crystal & symmetry & case & method & remark & result \\
\hline
monoclinic ordered MoSe0.5Te1.5 & Cm, monoclinic & two-dimensional structure, N = 3 layers & rVV10 & - & electron effective mass 0.76 electron masses \\
orthorhombic titanium rhodium arsenide (TiRhAs) & Pnma, orthorhombic & zirconium atom occupying a titanium lattice site (Zr(Ti)), doped with 25% zirconium & r2SCAN & - & lattice constant a 6.445 Å; lattice constant b 3.839 Å; lattice constant c 7.443 Å; mean distance from the doped site to its 15 nearest neighbours 3.016 Å; change in volume per atom 2.749 % \\
rhombohedral intermetallic Ni6Ga8Al & R-3, rhombohedral & - & HSE06 & - & density of states within about 0.4 eV of the Fermi level 0.214 states/eV per atom \\
Zr2NbAu & P4/mmm & (110) surface, 9.7 Å film & HSE06 & - & computed band gap 0.00 eV \\
orthorhombic nickel bismuth sulfide (Ni2BiS) & Pmma, orthorhombic & two-dimensional structure, layer number N = 1 & PBEsol+DMFT & - & largest lasting moment of a d shell in the paramagnet 0.056 μB; largest instantaneous moment of a d shell 0.998 μB; mass enhancement of the quasiparticles 1.239 \\
monoclinic zirconium palladium germanide (ZrPdGe) & P2_1/m, monoclinic & - & r2SCAN & - & formation energy -0.95 eV per atom \\
monoclinic barium oxide (BaO4) & C2/c, monoclinic & (100)-oriented surface, t_film = 4.9 Å & HSE06 & - & computed smallest direct gap 1.008 eV \\
Ti2NiZn5 & I4/mmm & (100) surface, 5.7 Å film & PBEsol & - & density of states within about 0.2 eV of the Fermi level 0.849 states/eV per atom \\
monoclinic intermetallic PtPd2Ag6 & C2/m, monoclinic & (100)-oriented surface, t_film = 8.4 Å & HSE06 & - & computed band gap 0.00 eV \\
trigonal ordered ZnSe0.5Te0.5 & P3m1, trigonal & neutral tellurium vacancy (V(Te)) (site 3 of 4), 48-site supercell, all Δμ = 0 relative to the elemental phases & BEEF-vdW & doubtful: it includes the strain energy of another functional's geometry & formation energy 2.11 eV \\
Y3RhPd2Sn3 & P31m & Bi substituting for Sn, 1 in 9 & mBEEF & - & density of states within about 0.4 eV of the Fermi level 0.462 states/eV per atom \\
tetragonal intermetallic SrCaAg & I4mm, tetragonal & - & PBEsol & without LO-TO splitting & highest zone-center phonon 156 cm⁻¹ \\
rhombohedral In6PAs5 & R3, rhombohedral & neutral interstitial copper (Cu(i)), 24-site supercell, all Δμ = 0 relative to the elemental phases & HSE06 & doubtful: it includes the strain energy of another functional's geometry & formation energy 1.69 eV \\
tetragonal intermetallic HfIrAl5 & P4/mmm, tetragonal & niobium atom occupying a hafnium lattice site (Nb(Hf)), 1 out of 4 & HSE06 & - & density of states within about 0.4 eV of the Fermi level 0.295 states/eV per atom \\
4H-silicon carbide & P6_3mc, hexagonal & germanium atom occupying a silicon lattice site (Ge(Si)) (site 2 of 2), 1 out of 16 & LDA & - & substitution energy 1.37 eV \\
monoclinic ThSe2Cl2 & C2/m, monoclinic & - & rVV10 & - & electron effective mass 0.37 electron masses \\
tetragonal yttrium cobalt silicide (YCo2Si2) & I4/mmm, tetragonal & (100)-oriented surface, t_film = 7.7 Å & vdW-DF3-opt2 & doubtful: it includes the strain energy of another functional's geometry & surface energy 2.38 J/m² \\
Cd8S2Se5Te & Cm & neutral Se vacancy (site 5 of 5), 32-atom cell, from the pure elements & PET-OMat-S (machine-learned potential) & - & formation energy 2.51 eV \\
orthorhombic calcium platinum antimonide (CaPtSb) & Pnma, orthorhombic & silicon atom occupying an antimony lattice site (Si(Sb)), 1 out of 8 & r2SCAN+SOC & - & density of states within about 0.4 eV of the Fermi level 0.370 states/eV per atom \\
tetragonal intermetallic CrPd14Ag & P4/mmm, tetragonal & - & r2SCAN & - & density of states within about 0.4 eV of the Fermi level 1.230 states/eV per atom; spin polarisation near the Fermi level 30.83 %; largest spin moment on one atom 3.366 μB \\
Ti2Ta & P6/mmm & - & EAM (force field) & without LO-TO splitting & highest zone-center phonon 282 cm⁻¹ \\
monoclinic ordered Sn0.0625Ge0.75Si0.1875 & Pm, monoclinic & aluminum atom occupying a germanium lattice site (Al(Ge)) (site 12 of 12), 1 out of 24 & LDA & - & computed gap between filled and empty levels 0.000 eV \\
orthorhombic Cu2SiTe3 & Fdd2, orthorhombic & - & PET-OMat-S+D3(BJ) (machine-learned potential) & - & lowest optical phonon at the zone centre (negative if imaginary) 32.21 cm⁻¹ \\
Cd4HgS2Te2Se & Cm & - & HSE06 & - & computed band gap 1.07 eV \\